Compound & Case & Theory & Remark & Calculated mean energy of the majority-spin V d level in the gap (above the valence band edge) [eV] & Calculated bottom of the majority-spin V d level in the gap (above the valence band edge) [eV] & Calculated top of the majority-spin V d level in the gap (above the valence band edge) [eV] & Filling of the majority-spin V d level in the gap [%] & Share on V of the majority-spin V d level in the gap [%] \\
\hline
ZnO (P63mc) with V on 1.39% of the Zn sites (5.9×10²⁰ cm⁻³) & periodic array of neutral dopants, at the undoped r2SCAN lattice, no spin-orbit coupling & LAK on r2SCAN geometries & not checked against measurements & 1.20 & 1.19 & 1.20 & 100 & 80 \\